{"compound": "an interstitial N2 molecule in amorphous In-Ga-Zn oxide (In:Ga:Zn = 3:1:2)", "system": "at a site beside a void where it rests at charge 0 as an N2 molecule, with N bonded to no metal, and N bonded to no metal, Fermi level at the conduction band minimum, against N2 gas", "method": "HISS", "remark": "a learned potential made the glass; not checked against measurements; without dispersion; one site in one model", "formation energy of the defect in the 0 charge state [eV]": 0.10}
{"compound": "incoming H atom adsorbed on Mo(321) with 13.5 H per nm² already on the surface", "system": "1.11 nm² cell", "method": "r²SCAN+rVV10//rev-vdW-DF2", "remark": "the same calculation in rev-vdW-DF2 missed its lab check on clean surfaces", "formation energy with H₂(g) as the reference state [eV]": -0.52, "adsorption energy penalty vs. the clean surface (positive = weaker binding) [eV]": 0.37}
{"compound": "one added water molecule (whole or as two hydroxyls) in amorphous InGaZnO4 of low density (4.75 g/cm³)", "system": "at a site beside a void where it rests at charge 0 as two hydroxyls, with O bonded to Zn at 2.08 Å, In at 2.22 Å, Zn at 2.23 Å, and O bonded to Zn at 2.01 Å, In at 2.36 Å, In at 2.37 Å, Fermi level at the conduction band minimum, against water vapour", "method": "DD-PBE0", "remark": "a learned potential made the glass; not checked against measurements, and a related check on crystals missed; without dispersion; one site in one model", "formation energy of the defect in the 0 charge state [eV]": -1.49}
{"compound": "CH₂NC(CH₃)NC on the (111) surface of rhodium", "method": "optB88-vdW//rev-vdW-DF2", "remark": "the same calculation in rev-vdW-DF2 missed its lab check", "reaction energy to form it from the gases CH₄, NH₃ and H₂ [eV]": 4.19}
{"compound": "CH3CH2C(C)O adsorbed on Ru(10-15)", "method": "rev-vdW-DF2", "remark": "this method missed its lab check", "reaction energy to form it from the gases CH₄, H₂O and H₂ [eV]": 2.16}
{"compound": "N on O's site in amorphous In-Ga-Zn oxide (In:Ga:Zn = 4:2:3)", "system": "at an O site originally bonded to Ga at 1.89 Å, Ga at 1.92 Å, In at 2.29 Å, In at 2.30 Å, Fermi level at the conduction band minimum, against ½N2 and ½O2", "method": "HSE06 (relaxed in HSE06)", "remark": "a learned potential made the glass; not checked against measurements, and a related check on crystals missed; one site in one model", "formation energy of the defect in the +1 charge state [eV]": 5.00, "formation energy of the defect in the 0 charge state [eV]": 4.45, "formation energy of the defect in the -1 charge state [eV]": 3.52}
{"compound": "cyclo[CCHCHCHCHCH]/Al₃Ti(110) adsorption system (Al-terminated surface)", "method": "rev-vdW-DF2", "remark": "this method missed its lab check", "formation energy with CH₄(g) and H₂(g) as reference states [eV]": 6.46}
{"compound": "atomic Ir adsorbed on Ir(111) precovered with 9.7 O per nm²", "system": "1.03 nm² cell", "method": "r²SCAN+rVV10//rev-vdW-DF2", "remark": "the same calculation in rev-vdW-DF2 missed its lab check on clean surfaces; the layer rearranges into a higher form than its reference, and a lower one may exist; the search may have missed a lower arrangement of the layer", "E_form relative to bulk Ir [eV]": 1.36, "adsorption energy penalty vs. the clean surface (positive = weaker binding) [eV]": -0.58}
{"compound": "AlH3Cl adsorbed on Al-terminated Al3Ta(110)", "method": "rev-vdW-DF2", "remark": "this method missed its lab check", "formation energy E_f with respect to solid aluminum and gaseous HCl and H₂ [eV]": -2.35}
{"compound": "CH₃NCH surface species on a RuAl(100) slab with aluminum termination", "method": "rev-vdW-DF2", "remark": "this method missed its lab check", "reaction energy to form it from the gases CH₄, NH₃ and H₂ [eV]": 1.80}
{"compound": "CH2NCH adsorbed on Si-terminated tetragonal MoSi2(112)", "method": "optB88-vdW//rev-vdW-DF2", "remark": "the same calculation in rev-vdW-DF2 missed its lab check", "reaction energy to form it from the gases CH₄, NH₃ and H₂ [eV]": 2.32}